According to r2SCAN on HSE06 geometries, the F_O-La_Hf complex in ordered Hf0.5Zr0.5O2 in Pc, #7 (polar orthorhombic phase, Hf and Zr in alternate (001) planes, charge +1, spin 1/2, on the O site with 1 Hf and 2 Zr at a mean 2.11 Å, about C1 symmetry, nucleus: La with 7 O at 2.29 to 2.98 Å and 1 F at 2.45 Å, part of the defect, 2.32 Å from the atom with the most spin) (remark: a lower, rearranged state exists) has a Voronoi atomic spin population ρ of 0.033 electrons. At the hybrid DFT (HSE06) level, Y on Si's site in beta-Si3N4 in P63/m (charge -2, spin 1/2, about Cs symmetry, nucleus: Si with 4 N at 1.72 to 1.73 Å, 7.54 Å from the atom with the most spin) (remark: this charge is never the stable one) shows a Voronoi atomic spin population ρ of 0.003 electrons, an integrated s spin density inside the atomic PAW sphere of 0.001 electrons and a Np↑ − Np↓ in the atom's PAW sphere of 0.001 electrons. At the DD-PBE0 on HSE06 geometries level, the point defect Ge_P in 3C-gallium phosphide (charge 0, spin 1/2, about C1 symmetry, nucleus: P with 4 Ga at 2.35 to 2.37 Å, 3.91 Å from the atom with the most spin) (remark: sensitive to the k-mesh) shows a Voronoi atomic spin population ρ of 0.046 electrons. According to r2SCAN on HSE06 geometries, B on Si's site next to Be on Si's site in 4H-SiC in P63mc (4H polytype, charge 0, spin 1/2, on the hexagonal site of Si and the hexagonal site of Si, about C1 symmetry, nucleus: Si with 4 C at 1.86 to 1.90 Å, 1.86 Å from the atom with the most spin) (remark: the cell is far too small for this state) has a Voronoi atomic spin population ρ of 0.000 electrons. At the DD-PBE0 on HSE06 geometries level, the point defect Ag_Hf in monoclinic hafnium oxide in P2_1/c, #14 (charge +2, spin 1/2, about C1 symmetry, nucleus: Ag with 6 O at 1.95 to 2.10 Å, part of the defect, 2.84 Å from the atom with the most spin) shows a Voronoi atomic spin population ρ of -0.002 electrons. At the hybrid DFT (HSE06) level, the As_Ge-V_Ge complex in diamond-cubic germanium (at the measured lattice, charge 0, spin 1/2, about Cs symmetry, nucleus: Ge with 4 Ge at 2.44 to 2.48 Å, 2.48 Å from the atom with the most spin, mean of 2 alike) (remark: probably depends on the cell's size; sensitive to the k-mesh) shows a Voronoi atomic spin population ρ of 0.046 electrons, an integrated s spin density inside the atomic PAW sphere of 0.002 electrons, a Np↑ − Np↓ in the atom's PAW sphere of 0.020 electrons and an integrated d spin density inside the atomic PAW sphere of 0.003 electrons. At the r2SCAN on HSE06 geometries level, the F_O-La_Hf complex in hafnium silicate in I4_1/amd, #141 (charge -1, spin 1/2, about Cs symmetry, nucleus: La with 7 O at 2.31 to 2.46 Å and 1 F at 2.42 Å, part of the defect, 4.18 Å from the atom with the most spin) (remark: this charge is never the stable one) shows a Voronoi atomic spin population ρ of 0.000 electrons. At the hybrid DFT (HSE06) level, the Li_Zn-F_i complex in IGZO in P2/m, #10 (Ga and Zn ordered in rows, charge -1, spin 1/2, about C1 symmetry, nucleus: In with 6 O at 2.14 to 2.23 Å, 5.04 Å from the atom with the most spin) shows a Voronoi atomic spin population ρ of 0.000 electrons.